{"formula": "SiF/Ir(211)", "xc": "rev-vdW-DF2", "smallest bond length between Si of the adsorbate and Ir of the surface [Å]": 2.41, "intra-adsorbate F–Si bond length [Å]": 1.60}
{"formula": "SiHF2 on the Si-terminated IrSi(011) surface (axes b < a < c)", "xc": "rev-vdW-DF2", "smallest bond length between Si of the adsorbate and Ir of the surface [Å]": 2.31, "smallest bond length between H of the adsorbate and Ir of the surface [Å]": 1.69, "r_max(F–Si), adsorbate-internal bonds [Å]": 1.61, "intra-adsorbate Si–H bond length [Å]": 1.87}